Calculated properties

Q: What does r2SCAN give for a Se-for-O substitution (site 2 of 2) in trirutile Ta₂VO₆ (substituted fraction x = 1/24) (remark: not the ground state)?
A: The unit cell dimension a is 4.833 angstrom, the unit cell dimension c is 9.215 angstrom, the mean dopant-site bond length (CN = 3) is 2.395 angstrom and the per-atom volume change ΔV/V0 is 3.726 %.

Task: estimate the r2SCAN result for a Si-for-Mn substitution in C38-type manganese aluminum germanide (dopant: Si, 25%).
Answer: near-Fermi-level density of states (DOS, window half-width ≈ 0.4 eV) 0.407 states/eV per atom, spin polarisation near the Fermi level -13.28 %, total magnetic moment per cell 7.319 Bohr magnetons and highest spin magnetic moment among all atomic sites 2.858 Bohr magnetons

Task: estimate the PBEsol result for NaDySe₂ (space group R-3m).
Answer: total magnetic moment per atom 1.25 μB/atom

Task: estimate the HSE06 result for the (11-20) FrLuS₂ surface (space group P6₃/mmc) (4.0 Å thin film).
Answer: ionization energy 5.53 eV

Task: estimate the r2SCAN result for SrCaAu3Ag (space group C2).
Answer: near-Fermi-level density of states (DOS, window half-width ≈ 0.4 eV) 0.335 states/eV per atom

Task: estimate the LDA result for a Ge-for-Si substitution (site 2 of 4) in Pd₃NiSi₄ (space group Pm) (substituted fraction x = 1/16).
Answer: near-Fermi-level density of states (DOS, window half-width ≈ 0.4 eV) 0.295 states/eV per atom

Q: What does PBEsol give for the (001) EuIrSn₂ surface (space group Cmcm) (7.5 Å thin film) (remark: doubtful)?
A: The near-Fermi-level density of states (DOS, window half-width ≈ 0.2 eV) is 1.252 states/eV per atom.

Q: What does r2SCAN give for a neutral Li interstitial defect in LaOH (space group R-3m) (24-atom cell, chemical potentials of the pure elements)?
A: The formation enthalpy is 0.92 eV.

Task: estimate the HSE06 result for the (100) LaFe₂AlO₆ surface (space group Imm2) (11.1 Å thin film).
Answer: total magnetic moment per atom 1.00 μB/atom

Q: What does SOGGA give for a (100)-cut slab of BaIn₃Bi (about 7 Å thick, with gallium in place of the outermost indium)?
A: The near-Fermi-level density of states (DOS, window half-width ≈ 0.2 eV) is 0.504 states/eV per atom.

Task: estimate the r2SCAN result for the (10-10) ZrTiSn surface (space group P-62m) (12.9 Å thin film).
Answer: calculated VBM–CBM gap 0.00 eV

Task: estimate the HSE06 result for a neutral vacant Ga site in a sheet of ordered In₀.₅Ga₀.₅Te (supercell size: 36 atoms).
Answer: calculated maximum gap around the Fermi energy 1.288 eV and calculated energy separation between the highest filled and lowest empty states 0.000 eV